Simulation summary

| formula | symmetry | functional | result |
|---|---|---|---|
| CeH2CP2O6 | C2/m | r²SCAN+U | energy above hull 124 meV/atom; density 3.65 g/cm³ |
| Ca2Mn(BO3)2 | C2/m | r²SCAN+U shifted to the HSE06 gap | refractive index at long wavelengths 1.77; electronic permittivity 3.13; refractive index at 589 nm 1.79; birefringence at long wavelengths 0.060; birefringence at 589 nm 0.062; Abbe number 53 |
| ScHfZnIn | P4mm | r2SCAN meta-GGA | mean interband ε2 from 800 to 2500 nm 40 |
| RePa3Cs2O12 | R-3m | r2SCAN meta-GGA | electron mass (in the ab plane) 5.8 m_e; electron mass (along c) 23 m_e |
| Si3CCl7 | C2/c | r²SCAN+rVV10 | electrons per atom (filled shells, Si 3p) 2.0; electrons per atom (filled shells, C 2p) 3.8; band centre from the valence band top (filled shells, C 2p) -3.20 eV; electrons per atom (filled shells, Cl 3p) 5.3; band centre from the valence band top (filled shells, Cl 3p) -2.29 eV |
| ZnRu5W2B2 | P4/mbm | r2SCAN meta-GGA | formation energy -0.24 eV/atom |
| CuPtO4 | P21/c | r2SCAN meta-GGA | formation energy -0.50 eV/atom |
| HgCs2Te | Fm-3m | r²SCAN+rVV10 | volume 43.4 Å³/atom |